Computed values

r2SCAN linear response, mean field predicts that orthorhombic perovskite SrTcO₃ in No. 62 (transition: Néel) has a molecular-field Néel point from a linear-response calculation of 1063 K.